At the PBE level, AgAlB₄C₄ [P2/m] shows a calculated density of 3.876 g/cm3, a ⟨d_NN⟩ of 1.686 angstrom, a cell parameter a of 4.718 angstrom, a unit-cell parameter b of 2.769 angstrom, a c-axis length of 7.657 angstrom and a conventional unit cell angle β of 104.4 °.

According to LDA, iron monosulfide [I4̄m2] has a net magnetic moment μ of 0.00 μ_B/atom.